Simulation summary

| crystal | case | theory | remark | ⁷¹Ga quadrupolar coupling constant C_Q [MHz] | η (EFG) |
|---|---|---|---|---|---|
| amorphous InGaO_x (In/Ga = 1/5) | Ga atom (with a share of the trapped electrons; neighbours O at 1.88, 1.91 and 1.93 Å; nearest metal In at 2.66 Å; 1.38 Å from the defect) at an O vacancy (charge 0; the missing O was bonded to 1 In and 2 Ga; nearest metals Ga at 1.4 Å, In at 2.0 Å, Ga at 2.7 Å, Ga at 2.9 Å and Ga at 3.3 Å) | r²SCAN | such values missed their lab check; a learned potential made the glass | -16.8 | 0.56 |